Computed values

Formula, Symmetry, Method, Energy of formation [eV per atom]
Li4Ti4NbVF30, I4_1/a, r²SCAN+rVV10, -3.42
(Cl2O)(Cl2)2·H2O, P2_1, r²SCAN+D4, -0.32